DFT results

compound; case; method; remark; ⁷¹Ga quadrupolar coupling constant C_Q [MHz]
amorphous InGaZnO4; Ga atom (bonded to 4 O at 1.82 to 1.98 Å), defect-free, quenched sample 5; r2SCAN with semicore states; "such values missed their lab check; a learned potential made the glass"; 29.4